First-principles data

formula; symmetry; system; method; remark; isotropic ²⁷Al hyperfine coupling a [MHz]; axial ²⁷Al hyperfine coupling b (A∥ = a + 2b) [MHz]
wurtzite AlN; P63mc; Hf on Al's site next to a vacancy of Al, charge -1, spin 1/2, about C1 symmetry, nucleus: Al with 4 N at 1.87 to 1.89 Å, 1.87 Å from the atom with the most spin; DD-PBE0 on HSE06 geometries; the isotropic part lacks core polarization; -29.5; 1.33
theta-aluminium oxide; -; magnesium replacing aluminum complexed with magnesium replacing aluminum (Mg(Al)–Mg(Al)), charge 0, spin 1, on the Al site with 6 O at a mean 1.93 Å and the Al site with 6 O at a mean 1.93 Å, about Ci symmetry, nucleus: Al with 6 O at 1.87 to 1.96 Å, 1.96 Å from the atom with the most spin, mean of 2 alike; PBEsol on HSE06 geometries; the isotropic part lacks core polarization; -5.46; 0.25
ZrSiO4; I41/amd; Al on Si's site next to Al on Si's site, charge -1, spin 1/2, about Cs symmetry, nucleus: Al with 4 O at 1.73 Å, part of the defect, 3.3 Å from the atom with the most spin; r2SCAN on HSE06 geometries; "this charge is never the stable one; the isotropic part lacks core polarization"; -5.32; 0.34